DFT results

Crystal & Symmetry & Functional & Magnetic moment per atom [μB/atom] \\
\hline
orthorhombic ordered CsBr$_{0.2}$Cl$_{0.8}$ & Cmm2, no. 35 & DFT (PBE) & 0.00 \\